1. orthorhombic La3SrTe4 (space group Cmmm): r2SCAN density of states within about 0.2 eV of the Fermi energy 0.582 states/eV per atom
2. orthorhombic Mn2Nb5Ta5 (space group Pmmm): LDA density of states within about 0.4 eV of the Fermi energy 1.047 states/eV per atom
3. trigonal Ga2PAs (space group P3m1), fixed In2PAs cell: PBEsol (remark: without LO-TO splitting) top zone-centre optical mode 280 cm-1
4. Y8Te3Se (space group Amm2): HSE06 (remark: doubtful: it includes the strain energy of another functional's geometry) formation energy from the elements -0.97 eV per atom
5. tetragonal AgRbC2 (space group P4/mmm): SOGGA11 (remark: doubtful: it relaxed to a cell whose proportions differ from the given one's by over 8%) V/N 33.6 Å³/atom
6. LiHg2TlSe4 (space group I-42m): HSE06 calculated lowest direct band-gap energy E_dir 0.863 eV
7. triclinic C14N2H6SeS (space group P1), at p = 3 GPa: rVV10 lowest zone-center optical phonon frequency (negative if imaginary) 62.55 cm-1
8. monoclinic Sc4AsS4 (space group C2/m): r2SCAN formation energy from the elements -2.11 eV per atom
9. hexagonal Al3B5N8 (space group P-6m2), at p = 4 GPa: MACE-MPA-0+D3(BJ) (machine-learned potential) V/N 10.1 Å³/atom
10. Sr2CuMn3P4 (space group P-4m2): SOGGA11 net spin moment 1.13 μB/atom
11. cubic Ir2Si (space group Fm-3m): HSE06 density of states within about 0.2 eV of the Fermi energy 0.593 states/eV per atom, average Fermi velocity 8.384 10⁵ m/s
12. monoclinic Au5Ni (space group C2/m): r2SCAN density of states within about 0.2 eV of the Fermi energy 0.419 states/eV per atom